crystal, case, method, remark, barrier height from the adsorbed reactant to the transition state [eV]
scission of surface-bound COH into surface-bound OH and a carbon adatom on Ru(10-11), -, RPBE//rev-vdW-DF2, -, 1.05
reaction Mo((CH3)3CN)2N* → Mo((CH3)3CN)2* + N* on Mo/N-terminated β-Mo2N(001), -, optB88-vdW//rev-vdW-DF2, the same calculation in rev-vdW-DF2 missed its lab check; the program warned about an electronic state, 0.62
MoO(acac)(ads) → MoO(ads) + acac(ads) on Mo(110), acac: acetylacetonate, r2SCAN+rVV10//rev-vdW-DF2, "the same calculation in rev-vdW-DF2 missed its lab check; the barrier may be far too high, as the path may not begin at the reactant's lowest pose", 1.04
the reaction Al(acac)I* → Al(acac)* + I* on Al/Rh-terminated RhAl(110), acac: acetylacetonate, r2SCAN+rVV10//rev-vdW-DF2, the same calculation in rev-vdW-DF2 missed its lab check; a pose with a barely broken bond is lower; an earlier saddle may be higher; the top lies below the separated reactants or products, -0.07